Simulation summary

According to ωB97X-D3(BJ), the transition state of the gas-phase protolysis Hf(N(CH3)2)3Cp + N2H4 → Hf(N(CH3)2)2(NH2NH)Cp + HN(CH3)2 (singlet path) has a length of the breaking Hf–N bond of 2.36 angstrom, a Mayer bond order of the breaking Hf–N bond of 0.51, a length of the breaking H–N bond of 1.18 angstrom, a Mayer bond order of the breaking H–N bond of 0.59, a d(Hf–N) of the forming bond of 2.34 angstrom and a Mayer bond order of the forming Hf-N bond of 0.90.

At the B3LYP-D4/C-PCM level, the first transition state in the aqueous cleavage of the Hf-N bond of HfF3-NHHf(OH)3 (a cluster model of the oxidised surface of a nitride of Hf) by HF2⁻ (3 further explicit waters, etchant at 1 mol/L, a path on which the metal first binds the new group; at this point: Hf-F forms) shows a Hf-N bond distance (bond to the leaving group) of 2.258 angstrom, an imaginary-mode frequency ν_i (magnitude) of 61 cm-1, an incipient Hf–F bond length of 3.398 angstrom and an attack angle relative to the bond to the leaving group of 82 °.

According to B3LYP-D4/C-PCM, the third transition state in the aqueous cleavage of the Hf-N bond of HfF3-NHHf(OH)3 (a cluster model of the oxidised surface of a nitride of Hf) by H2O2 (keeping its O-O bond) (3 further explicit waters, etchant at 1 mol/L, a path on which the metal first binds the new group; at this point: Hf-N breaks) has a Hf-N bond distance (bond to the leaving group) of 3.378 angstrom and an imaginary-mode frequency ν_i (magnitude) of 91 cm-1.